Calculated properties

compound	symmetry	system	functional	remark	substitution energy [eV]
Bi₂Sr₂O₂Se₃	C2/m	P on the Se site (10-fold site), 1 in 9	PET-MAD-S 1.6 (machine-learned potential)	-	1.75
I	C2	Te at a substitutional site (site 3 of 4), 1 in 24	HSE06+D3(BJ)	-	0.81
SnZnAg₂S₄	I4̄	Pb on the Sn site, 1 in 4	GGA-PBEsol	-	1.05
Ge	P3̄m1	Ta at a substitutional site, 1 in 36	r²SCAN	doubtful	2.79
fcc Fe	Fm-3m	Zn substituting for Fe, 1 in 27	r²SCAN	-	-0.17
Sr2SnO4	P42/ncm	W substituting for Sn, 1 in 4	r²SCAN	-	0.20
AlPtCa	P4/nmm	Hf on the Ca site, 1 in 8	HSE06	doubtful: it includes the strain energy of another functional's geometry	0.72
TaZr₂Se₆	P1̄	Br on the Se site (next to 2 Ta and 1 Zr), 1 in 24	SOGGA11	doubtful: it includes the strain energy of another functional's geometry	0.09
Ga₃PAsSb	Pmn2₁	Pb on the Ga site (next to 1 As, 2 P and 1 Sb), 1 in 12	PET-MAD-S 1.6 (machine-learned potential)	-	1.55
ordered In₀.₁₂₅Ga₀.₅Al₀.₃₇₅Sb	Cm	As on the Sb site (site 2 of 8), 1 in 24	vdW-DF3-opt1	doubtful: it includes the strain energy of another functional's geometry	-0.42
CaF2-type NiSi₂	-	In on the Ni site, 1 in 16	HSE06	-	5.30
3R-InAgO₂	-	Sc on the In site, 1 in 7	MS-B86bl	doubtful: it includes the strain energy of another functional's geometry	-4.87
MnO	R-3m	Bi substituting for Mn, under -3.6% of biaxial strain in the (0001) plane, 1 in 14	GGA-PBEsol	doubtful	3.30
InIr₂Sc	Fm3̄m	Sn on the In site, 1 in 8	r²SCAN	-	0.26
Pb₄Mg₃S₃Se₄	Cm	Cl on the Se site (site 4 of 4), 1 in 12	r²SCAN+rVV10	-	-0.44
ZnRhFeTa	F4̄3m	W on the Ta site, 1 in 8	OFR2	doubtful: it includes the strain energy of another functional's geometry	1.35
Sc4BiS2	P21/m	As substituting for Bi, 1 in 4	GGA-PBEsol	-	-1.08
Mo₃K₂As₃	P6̄m2	Ge on the As site (site 1 of 2), 1 in 12	OFR2	doubtful: it includes the strain energy of another functional's geometry	1.17
SnSi3Ge4	Fmm2	Bi substituting for Sn, 1 in 4	HSE06	-	1.21
Mg₃Sr₄	Cmmm	Ag on the Mg site, 1 in 12	PET-OMat-S (machine-learned potential)	-	-0.04
Ru₂Ca₂O₇	I4₁/amd	Ga on the Ca site, 1 in 8	MACE-MPA-0 (machine-learned potential)	-	1.69
BiMnNa	P4/nmm	Ge on the Bi site, 1 in 8	MACE-MPA-0 (machine-learned potential)	doubtful	0.09
Cr23C6-type Co₂₃B₆	-	As on the Co site (next to 3 B), 1 in 23	r²SCAN+rVV10	doubtful: it includes the strain energy of another functional's geometry	1.72
SnPd₇P₂	Fmmm	Pt on the Pd site (12-fold site), 1 in 21	r²SCAN	-	0.19
CdCu₂GeTe₄	I4̄2m	Pt on the Cu site, 1 in 8	r²SCAN	-	0.62
Bi₅Ba₈Te	I4̄	P on the Bi site (site 2 of 2), 1 in 10	PET-OMat-S (machine-learned potential)	-	0.05
Al₃Ga₃P₄As₂	P4̄m2	Sn on the Ga site (next to 4 As), 1 in 12	r²SCAN	-	1.87
ordered InP₀.₄As₀.₂Sb₀.₄	Cm	O on the P site, 1 in 6	GGA-PBEsol	-	-0.85
Al3PAsSb	P3m1	Si substituting for Sb, under +2.4% of biaxial strain in the (0001) plane (on the ordered crystal's own axes), 1 in 4	PBEsol+D3(BJ)	doubtful: it includes the strain energy of another functional's geometry	1.08
RuUSb	P6̄2m	Ir on the Ru site (next to 3 Sb and 6 U), 1 in 9	GGA-PBEsol	-	-0.29
NiPt₂Fe	P4/mmm	Co on the Fe site, 1 in 8	MACE-MPA-0 (machine-learned potential)	-	0.53
VMgI₄	R3̄m	Sc on the Mg site, 1 in 4	HSE06+D3(BJ)	doubtful: it includes the strain energy of another functional's geometry	0.19